Computed values

InScO3 (C2/m), (100) slab, 17.2 Å film / DFT-PBEsol / γ_surf: 0.99 J m-2
B2 WMo, (110) slab, 17.8 Å film / rev-vdW-DF2 / γ_surf: 3.40 J m-2
SnGe2SeTe2 (P3m1), (11-20) slab, 4.2 Å film / DFT-PBE / γ_surf: 0.17 J m-2
CdZnSeTe (P3m1), (11-20) slab, 6.5 Å film / PET-OMat-S (machine-learned potential) / γ_surf: 0.13 J m-2
Co2SbAsS2 (P21), (001) slab, 17.2 Å film / DFT-PBE / γ_surf: 0.84 J m-2
galena (PbS) (Fm-3m), (001) surface, 9.0 Å film / DFT-PBE / γ_surf: 0.23 J m-2
orthorhombic platinum monogermanide, (001) slab, 9.1 Å film / r2SCAN+rVV10 (remark: doubtful: it includes the strain energy of another functional's geometry) / γ_surf: 1.49 J m-2
B2NP (R3m), (11-20) slab, 8.6 Å film / DFT (LDA) / γ_surf: 0.76 J m-2
Heusler ZrCo2Sn (Fm-3m), (110) slab, 6.6 Å film / r2SCAN+rVV10 (remark: doubtful: it includes the strain energy of another functional's geometry) / γ_surf: 2.22 J m-2
wurtzite InP (P63mc), (11-20) surface, 4.2 Å film / PET-OMAD-S (machine-learned potential) / γ_surf: 0.57 J m-2; vs experiment: InP (F-43m): surface energy 0.86 J/m² (single crystal, (110) face, indentation bend fracture)
SnSi4C3Ge2 (I-4m2), (100) slab, 6.9 Å film / DFT-r2SCAN (remark: doubtful: it includes the strain energy of another functional's geometry) / γ_surf: 1.29 J m-2
lanthanum yttrium oxide (P-3m1), (11-20) slab, 3.8 Å film / DFT-PBE (remark: doubtful: it includes the strain energy of another functional's geometry) / γ_surf: 0.93 J m-2
ZrTiGe2Si2 (F222), (110) slab, 4.4 Å film / PET-OMAD-S (machine-learned potential) / γ_surf: 1.35 J m-2
AuCuSn8 (C222), (010) slab, 11.8 Å film / DFT-PBE / γ_surf: 0.31 J m-2
iron (Fm-3m), (111) slab, 5.9 Å film / DFT-PBEsol (remark: doubtful) / γ_surf: 3.07 J m-2; vs experiment: Fe (α (bcc), Im-3m): mean surface energy 2.2 J/m²
TlVC2 (R3m), (11-20) slab, 5.2 Å film / PET-OMAD-S (machine-learned potential) / γ_surf: 1.41 J m-2